Computed values

RPBE predicts that tetragonal Au7ZnAl2 (space group I4/mmm) (remark: −0.20 eV on another face) has an adsorption energy of CO by RPBE of -0.42 eV.
r²SCANh gives Cu8ScIn7Se8S8 (space group C2) an energy of formation of -0.7 eV per atom.